crystal & space group & method & remark & bulk-to-shear modulus ratio & longitudinal sound velocity [km s⁻¹] & transverse wave speed cT [km s⁻¹] & vm [km s⁻¹] & Debye temperature [K] & minimum lattice thermal conductivity κ_min [W/m·K] \\
\hline
copper vanadium oxide (CuV3O8) & No. 8 & r²SCAN & - & 3.07 & 5.45 & 2.60 & 2.92 & 377 & 1.1 \\
As2SSc5 & No. 62 & r²SCAN & metallic, and in good metals electrons carry most of the heat & 1.81 & 6.10 & 3.44 & 3.82 & 427 & 1.0 \\